- Sc2TiZn3 (space group P4/mmm): PBEsol density of states within about 0.2 eV of the Fermi energy 0.968 states/eV per atom, Hill-averaged shear modulus GH 48.96 GPa, aggregate Young's modulus Y (VRH) 125.4 GPa, elastic stiffness c11 123.9 GPa, elastic stiffness c12 82.15 GPa, elastic stiffness c13 79.22 GPa